DFT results

With r²SCAN, we obtain for TiTa<sub>2</sub>MoSi<sub>8</sub> [Pmm2] a density of states within about 0.4 eV of the Fermi energy of 0.415 states/eV per atom.